DFT results

We ran rev-vdW-DF2 on CSe2 (P42/mnm) (under 2 GPa pressure) (remark: doubtful: the result may have an error that comes from the set-up or the analysis) and found that its lowest ω_opt(Γ) (< 0 if imaginary) is -96.98 cm⁻¹.
We ran PET-OMat-S (machine-learned potential) on InGaAl5P7 (R3m) and found that its lowest ω_opt(Γ) (< 0 if imaginary) is 41.59 cm⁻¹.